DFT results

At the HSE06 level, Al5P2SbAs2 (C2) (remark: doubtful: it includes the strain energy of another functional's geometry) shows a ΔE_mix vs. C2 Al5P2As3 and C2 Al5P2Sb3 of 9.609 meV/atom.